First-principles data

An atomically thin sheet of SnGeSe2 [P2_1/m] (layer count 4) was studied in HSE06@PBE, where its calculated Eg (direct) equals 1.260 eV.